Q: What does LAK ΔSCF on r²SCAN geometries give for an O atom (neighbours Ga at 1.89 Å (which has 4 O), Ga at 2.05 Å (5 O), In at 2.32 Å (5 O), In at 2.35 Å (5 O); 2.8 Å from the defect) at an O vacancy (charge 0; the missing O was bonded to 3 In and 1 Zn; nearest metals Zn at 1.6 Å, In at 1.6 Å, In at 2.3 Å, In at 2.5 Å and Ga at 3.6 Å) in non-crystalline InGaZnO₄ (remark: not checked against measurements; a learned potential made the glass)?
A: The ΔBE(O 1s) relative to the O mean in the defect-free film is 0.26 eV.